Computed values

Si4GeC3 (P-43m, #215), -0.8% biaxial strain in the (001) plane by PBEsol+D3(BJ)+SOC -> N(E) within ~0.2 eV of EF 0.132 states/eV per atom
Mg2Hg2S3Se (R3m, #160), -2% biaxial strain in the (11-20) plane by DFT (r2SCAN) (remark: without LO-TO splitting) -> highest optical phonon frequency at Γ 370 cm⁻¹
potassium sodium arsenide KNa2As (Fm-3m, #225) by PBEsol+D3(BJ) (remark: without LO-TO splitting) -> highest optical phonon frequency at Γ 186 cm⁻¹
strontium calcium iridium germanide SrCaIr4Ge4 (Cmmm, #65), +1.5% biaxial strain in the (001) plane, other dimensions held by DFT-PBEsol -> calculated bandgap energy 0.00 eV